DFT-LDA predicts that ordered Cd1.5Hg1.5Zn2BeS6 [Cm, No. 8] has a harmonic mean of the directional hole effective masses of 0.290 m₀.
PBE+D3(BJ) predicts that ordered SnS0.5Se1.5 [P21/m, No. 11] (remark: doubtful) has a harmonic mean of the directional hole effective masses of 0.683 m₀.
revPBE gives Rb3AgAu2C6N6 [P-1] a harmonic mean of the directional hole effective masses of 2.886 m₀ and an energy relative to the composition-weighted average of RbAuC2N2 and RbAgC2N2 in their R-3 forms of -0.553 meV per atom.
GGA-PBE gives ordered Zr0.5Hf0.5Ge0.5Si0.5O4 [Pmmm, No. 47] a harmonic mean of the directional hole effective masses of 2.712 m₀, a GH of 100.4 GPa, an aggregate Young's modulus Y (VRH) of 258.5 GPa, a highest zone-center phonon frequency of the computed cell of 865.8 cm-1, a Poisson's ratio νH in the Hill approximation of 0.287 and a polycrystalline longitudinal sound velocity of 7.371 km/s.
PBE+D3(BJ) gives GaAlS3 (gallium aluminum sulfide) [Cm, No. 8] (remark: doubtful) a harmonic mean of the directional hole effective masses of 1.033 m₀.
GGA-PBEsol predicts that ordered Cd0.5Hg0.25Zn0.25S [Amm2, No. 38] has a harmonic mean of the directional hole effective masses of 0.220 m₀, a GH of 19.64 GPa, an aggregate Young's modulus Y (VRH) of 53.47 GPa, a highest zone-center phonon frequency of the computed cell of 307.9 cm-1, an energy relative to the composition-weighted average of Cd3ZnS4 and Hg3ZnS4 in their Amm2 forms of 1.844 meV per atom and a Poisson's ratio νH in the Hill approximation of 0.361.
GGA-PBE predicts that Al5InP6 (aluminum indium phosphide) [P31m, No. 157] has a harmonic mean of the directional hole effective masses of 0.395 m₀ and an energy relative to the composition-weighted average of InP and AlP in their P63mc forms of 3.522 meV per atom.
WC gives ordered Hf0.25Zr0.5Ti0.25SO [C2, No. 5] a harmonic mean of the directional hole effective masses of 0.325 m₀.
r2SCAN meta-GGA predicts that ordered RuGe0.5Si0.5 [P21, No. 4] (remark: doubtful: the gap is so narrow that the bands may be inverted) has a harmonic mean of the directional hole effective masses of 1.282 m₀.
GGA-PBEsol gives Sr2ZrSnO6 (strontium zirconium tin oxide) [I4/m, No. 87] (remark: doubtful) a harmonic mean of the directional hole effective masses of 2.369 m₀.
r2SCAN meta-GGA predicts that ZrPtS4 (zirconium platinum sulfide) [Imma, No. 74] has a harmonic mean of the directional hole effective masses of 0.795 m₀.
GGA-PBEsol predicts that In5GaAs2P4 [P1, No. 1] has a harmonic mean of the directional hole effective masses of 0.097 m₀ and an energy relative to the composition-weighted average of Ga3AsP2 and In3AsP2 in their Cmc21 forms of 5.551 meV per atom.